Simulation summary

Calculations on the reaction [C4H9S]* + Hf(NMe2)4 → NMe2* + [C4H9S]Hf(NMe2)3 (Hf(NMe2)4 = tetrakis(dimethylamido)hafnium) at a full inhibitor layer of butanethiol (bound by BuSH → C4H9S* + H*; 0.8 per nm²) on adsorbate-free amorphous HfO$_2$ (at a gas pressure of 10 Pa, in a 1.19 nm² simulation cell) with transition-state theory on rev-vdW-DF2//r2SCAN+rVV10 (remark: not checked against measurements; in the adsorbed product the ligand only bridges to the surface; no saddle was found; one patch of a glass that a learned potential made; the products lie above the transition state; with estimated vibrations) yield a log10 of the net rate per site in s⁻¹, ignoring competing reactions (150 °C) of -10.5, a log10 of the net rate per site in s⁻¹, ignoring competing reactions (250 °C) of -5.3 and a log10 of the net rate per site in s⁻¹, ignoring competing reactions (350 °C) of -2.2.